First-principles data

compound	symmetry	theory	mean distance d_avg of the 12 nearest atoms from the Fe site [Å]
PtPdFe2	C2/m	PBEsol	2.666
CoPd₂Fe	Cm, monoclinic	PBE	2.680
FeCo₆Ni	Pm, monoclinic	PBEsol	2.464